Calculated properties

We ran HSE06 on CsBrF₂ (space group Pnnm) (at 6 GPa) and found that its calculated band gap is 5.0 eV.
When SnGa₂ZnSr (space group Imm2) is calculated with HSE06, the calculated band gap is 0.0 eV.
When yttrium pyrogermanate (space group C2/m) (+2% biaxial strain in the (001) plane, other dimensions held) is calculated with evGW0@r²SCAN, the calculated band gap is 6.6 eV.
We ran PBEsol on Ta₂Si₃C₅ (space group P3m1) (-1.5% uniaxial strain along [0001]) and found that its calculated band gap is 0.0 eV.